Calculated properties

At the PET-OMAD-S (machine-learned potential) level, the (001) cubic Ta4InTe4Se4 surface [F-43m] (16.5 Å film) shows a surface energy of 0.32 J/m2. At the GGA-PBE level, the (100) orthorhombic TiCuAl2 surface [Pmn21] (6.2 Å film) (remark: doubtful: it includes the strain energy of another functional's geometry) shows a surface energy of 1.49 J/m2.